Simulation summary

Within r2SCAN+rVV10, a 4-layer stack of BN in Ab Bc Ab Bc stacking (sites lettered from the bottom, anions in capitals) is found to have a fixed lattice constant (a = a_monolayer) of 2.498 angstrom, a potential step ΔV (upper minus lower vacuum) of 115.9 mV and a vertical 2D polarization (up is positive) of 1.026 pC/m.
bilayer α-In₂Se₃ (tetrahedral sides facing each other) sliding from AcBbA BcCaB to AcBbA CaAbC stacking (under a vertical pressure of 0.5 GPa, sites lettered from the bottom, anions in capitals) was studied in DFT (LDA) (remark: not checked against measurements; a layer's own planes slip at some shifts, so it may keep its form only by symmetry), where its fixed lattice constant (a = a_monolayer) equals 3.982 angstrom, its change in the electrostatic potential step (top vacuum minus bottom vacuum) equals 31.6 mV, its out-of-plane 2D switchable polarisation (magnitude of ΔPz/2) equals 0.140 pC/m and its maximum interfacial shear stress between the sliding layers equals 455 MPa.
a 4-layer stack of MoSe2 in AbA CaC AbA BaB stacking (sites lettered from the bottom, anions in capitals) was studied in r2SCAN+rVV10, where its fixed lattice constant (a = a_monolayer) equals 3.302 angstrom.
a 5-layer stack of WSe2 in AbA BcB CaC BcB CaC stacking (sites lettered from the bottom, anions in capitals) was studied in DFT (LDA) (remark: not checked against measurements), where its fixed lattice constant (a = a_monolayer) equals 3.252 angstrom, its potential step ΔV (upper minus lower vacuum) equals -133.4 mV and its vertical 2D polarization (up is positive) equals -1.181 pC/m.
Within optB86b-vdW, 5-ML WS₂ with AbA/CaC/AcA/CbC/BcB interlayer registry (sites lettered from the bottom, anions in capitals) (remark: not checked against measurements) is found to have a fixed lattice constant (a = a_monolayer) of 3.168 angstrom, a per-interface interlayer cohesive energy of 25.25 meV/Å^2, a potential step ΔV (upper minus lower vacuum) of -0.2 mV and a vertical 2D polarization (up is positive) of -0.002 pC/m.
a WSe₂-on-WSe₂-on-MoSe₂ trilayer whose layers occupy AbA, BaB and AbA sites (sites lettered from the bottom, anions in capitals, strained to a common lattice) was studied in r2SCAN+rVV10 (remark: not checked against measurements), where its lattice constant equals 3.303 angstrom, its in-plane biaxial strain of the MoSe₂ layer equals 0.02 %, its in-plane biaxial strain of the WSe₂ layer equals -0.01 %, its per-interface interlayer cohesive energy equals 22.18 meV/Å^2, its potential step ΔV (upper minus lower vacuum) equals 35.3 mV and its vertical 2D polarization (up is positive) equals 0.313 pC/m.
an antiparallel SnS₂ bilayer undergoing an interlayer translation from the AbC AcB to the AbC BaC registry (under a vertical pressure of 4 GPa, sites lettered from the bottom, anions in capitals) was studied in rev-vdW-DF2 (remark: not checked against measurements), where its fixed lattice constant (a = a_monolayer) equals 3.676 angstrom, its change in the electrostatic potential step (top vacuum minus bottom vacuum) equals -122.5 mV, its out-of-plane 2D switchable polarisation (magnitude of ΔPz/2) equals 0.542 pC/m, its 2D elastic stiffness c11 (single layer) equals 72.2 N/m and its 2D elastic stiffness c12 (single layer) equals 17.1 N/m.
a 5-layer stack of MoS2 in AbA BcB CbC BaB AcA stacking (sites lettered from the bottom, anions in capitals) was studied in DFT (LDA) (remark: not checked against measurements), where its fixed lattice constant (a = a_monolayer) equals 3.120 angstrom, its potential step ΔV (upper minus lower vacuum) equals -250.3 mV and its vertical 2D polarization (up is positive) equals -2.216 pC/m.
Within r2SCAN+rVV10, a stack of MoS2, MoS2 and WS2 (bottom to top) in AbA BaB CbC stacking (sites lettered from the bottom, anions in capitals, strained to a common lattice) (remark: not checked against measurements) is found to have a lattice constant of 3.172 angstrom, an in-plane biaxial strain of the MoS₂ layer of 0.02 %, an in-plane biaxial strain of the WS₂ layer of -0.04 %, a per-interface interlayer cohesive energy of 22.10 meV/Å^2, a potential step ΔV (upper minus lower vacuum) of 86.7 mV and a vertical 2D polarization (up is positive) of 0.768 pC/m.
a parallel bilayer of H-MoTe2 sliding from AbA BcB to AbA CaC stacking (at -2% biaxial strain, sites lettered from the bottom, anions in capitals) was studied in optB86b-vdW (remark: not checked against measurements), where its a (constrained to the lattice constant of an identically strained monolayer) equals 3.448 angstrom, its change in the electrostatic potential step (top vacuum minus bottom vacuum) equals 90.7 mV, its out-of-plane 2D switchable polarisation (magnitude of ΔPz/2) equals 0.402 pC/m, its 2D elastic stiffness c11 (single layer) equals 104.8 N/m and its 2D elastic stiffness c12 (single layer) equals 21.7 N/m.
a stack of α-In2Se3-type In2S3 (fourfold side up), α-In2Se3-type In2S3 (fourfold side up) and α-In2Se3-type In2S3 (fourfold side down) (bottom to top) in AcBbA BaCcB CaAbC stacking (sites lettered from the bottom, anions in capitals) was studied in rev-vdW-DF2 (remark: not checked against measurements), where its fixed lattice constant (a = a_monolayer) equals 3.891 angstrom.